PbHg₃SSe₃ (P3m1), -4.5% biaxial strain in the (0001) plane | HSE06 | calculated band gap: 0.6 eV
Ni₄V₂Ge₅ (nickel vanadium germanide) (Ibam), +1% uniaxial strain along [100] | PET-MAD-S 1.6 (machine-learned potential) | volume: 14 Å³/atom
TiAuIn₂ intermetallic (P4/mmm) | LAK | density of states within about 0.2 eV of the Fermi level: 0.552 states/eV per atom | mean Fermi velocity: 4.474 10⁵ m/s
Gd₂SbO₂ (I4/mmm) | r2SCAN | net magnetic moment: 2.8 μB/atom
CuMnO₂ (copper manganese oxide) (P1̄), -2% biaxial strain in the (001) plane | SCAN | net magnetic moment: 0.0 μB/atom
Li₂MgCdN₂ (lithium magnesium cadmium nitride) (R3m) | HSE06 | calculated smallest direct gap: 1.484 eV | hole mass (harmonic mean over directions): 0.564 m_e
K₂Se₅ (dipotassium pentaselenide) (C2/m) | PBE0 | calculated smallest direct gap: 2.523 eV
Zr6GaN (R-3) | r2SCAN | formation energy: -0.6 eV/atom
Ta₂Ti₂S₆TeSe (Cm) | PET-OMAD-S (machine-learned potential) | bulk modulus: 30 GPa
Sn₂PtS₃Se₃ (P3m1), at 4.5 GPa | HSE06+D3 | change in volume: -11.38 %
SiGe5N8 (Pm), +3.6% shear strain between [001] and [010] | PBEsol | energy relative to the unstrained cell: 3.371 meV/atom | shear stress: 2.454 GPa
SbSe₂ (C2/m) | r²SCAN+D3(BJ) | shortest distance from Sb to another atom: 2.599 Å